Calculated properties

## ordered ZrSi₁.₅Ge₂.₅ [I4̄m2]
DFT (PBE) results
remark: doubtful: it includes the strain energy of another functional's geometry
heat of formation: 0.29 eV/atom

## Na₄K₄SiGe₃As₈ [C2]
PET-OMAD-S (machine-learned potential) results
heat of formation: -0.33 eV/atom

## SnSb₂Te₄ [R3̄m], 2D sheet, 1-layer slab
DFT (PBE) results
remark: doubtful: it includes the strain energy of another functional's geometry
heat of formation: -0.16 eV/atom

## KAgAlF5 [Pmmm]
r2SCAN meta-GGA results
heat of formation: -2.97 eV/atom

## ReVSe₂S₂, 2D sheet
DFT (PBE) results
heat of formation: -0.69 eV/atom

## Co₃TiHfGeSi₃ [Pm]
rSCAN results
remark: doubtful: it includes the strain energy of another functional's geometry
heat of formation: -0.37 eV/atom

## PtSeTe [P3m1]
DFT-LDA results
remark: doubtful: it includes the strain energy of another functional's geometry
heat of formation: -0.28 eV/atom

## ordered Al₀.₂₅Ga₀.₇₅Sb [P3m1]
r²SCAN+D3(BJ) results
remark: doubtful: it includes the strain energy of another functional's geometry
heat of formation: -0.18 eV/atom

## intermetallic Pt₃In₅Ga [I4̄m2]
AM05 results
remark: doubtful: it includes the strain energy of another functional's geometry
heat of formation: -0.40 eV/atom

## YHfZrTi [Cm]
PET-OMat-S (machine-learned potential) results
heat of formation: 0.14 eV/atom

## Na2TaNbO6 [P4/m]
DFT (PBE) results
remark: doubtful: it includes the strain energy of another functional's geometry
heat of formation: -2.56 eV/atom

## intermetallic CdHfRe₂Fe₂ [Pm]
AM05 results
remark: doubtful: it includes the strain energy of another functional's geometry
heat of formation: -0.01 eV/atom